First-principles data

| formula | case | method | ground-state Bader charge of As [e] | Bader charge difference Δq of As (defective minus pristine crystal) [e] |
|---|---|---|---|---|
| gallium arsenide GaAs | Ga–vacancy defect pair (Ga_As–V_As), charge +1, atom: As with 4 Ga at 2.41 to 2.50 Å, 4.6 Å from the defect | r²SCAN | -0.65 | 0.02 |